crystal; symmetry; theory; volume [Å³/atom]
C15H18BrNO4S; P21, monoclinic; r2SCAN+rVV10; 10.0